Simulation summary

With PBEsol, we obtain for CdInAlO4 [No. 160] a c13 of 127.2 GPa, a c33 of 291.0 GPa, a c44 of 23.95 GPa, an isotropic Poisson ratio (VRH) of 0.388, a v_L (polycrystal) of 5.910 km/s and an aggregate shear-wave velocity V_S of 2.526 km/s.
Calculations on CaSiGe [No. 160] with PBEsol yield a c13 of 25.88 GPa, a c33 of 125.8 GPa, a c44 of 43.64 GPa, an isotropic Poisson ratio (VRH) of 0.204, a v_L (polycrystal) of 5.916 km/s and an aggregate shear-wave velocity V_S of 3.609 km/s.
With PBE, we obtain for HfMoC [No. 156] a c13 of 121.9 GPa, a c33 of 383.7 GPa, a c44 of 41.03 GPa, an isotropic Poisson ratio (VRH) of 0.371, a v_L (polycrystal) of 5.093 km/s and an aggregate shear-wave velocity V_S of 2.308 km/s.
With PBE, we obtain for ordered In0.4Ga0.2Al0.4P [No. 160] a c13 of 36.63 GPa, a c33 of 143.4 GPa and a c44 of 35.11 GPa.
With PBEsol, we obtain for Hf2CO [No. 166] a c13 of 145.8 GPa, a c33 of 345.4 GPa, a c44 of 131.7 GPa, an isotropic Poisson ratio (VRH) of 0.271, a v_L (polycrystal) of 5.382 km/s and an aggregate shear-wave velocity V_S of 3.017 km/s.
Calculations on TaNbN2 [P-6m2] with PBEsol yield a c13 of 188.7 GPa, a c33 of 666.6 GPa and a c44 of 220.1 GPa.
With PBEsol, we obtain for ordered In0.5Al1.5O3 [No. 146] a c13 of 112.3 GPa, a c33 of 356.3 GPa and a c44 of 104.3 GPa.
With LDA, we obtain for Y2Ni2SiTe [No. 160] a c13 of 76.91 GPa, a c33 of 151.8 GPa, a c44 of 66.40 GPa, an isotropic Poisson ratio (VRH) of 0.280, a v_L (polycrystal) of 5.171 km/s and an aggregate shear-wave velocity V_S of 2.857 km/s.
With PBE, we obtain for ordered Ga0.2Al0.8N [No. 160] a c13 of 75.02 GPa, a c33 of 418.5 GPa and a c44 of 100.2 GPa.
Calculations on MoSeTe [P63mc] with PBE+D3(BJ) yield a c13 of 15.64 GPa, a c33 of 72.18 GPa, a c44 of 27.42 GPa and an isotropic Poisson ratio (VRH) of 0.191.
Calculations on ordered In0.5Ga0.5S0.5Se0.5 [No. 160] with LDA yield a c13 of 14.51 GPa, a c33 of 36.57 GPa, a c44 of 12.37 GPa and an isotropic Poisson ratio (VRH) of 0.250.
Calculations on ScHfRu2 [P4/mmm] with PBE yield a c13 of 92.28 GPa, a c33 of 310.0 GPa, a c44 of 64.06 GPa, an isotropic Poisson ratio (VRH) of 0.293, a v_L (polycrystal) of 5.128 km/s and an aggregate shear-wave velocity V_S of 2.775 km/s.